First-principles data

compound & space group & system & method & ionization energy [eV] & measured \\
\hline
SeZn & - & slab model of the (110) surface, thickness of about 10 Å, with substitution of the outermost Se by S & revTPSS & 5.76 & - \\
TlTaS3 & Pnma & (010) surface, 7.1 Å film & PBE & 5.99 & - \\
stishovite (O2Si) & - & (001)-oriented surface, 6.7 Å thick & PBEsol & 6.84 & O2Si (amorphous): ionisation energy 9.4 eV \\
zinc blende CdS (110) surface & F-43m, cubic & 4.2 Å thick & HSE06@PBE & 6.67 & CdS (phase not stated): ionisation energy 6.7 eV (single crystal, (110) face, 1x1 surface) \\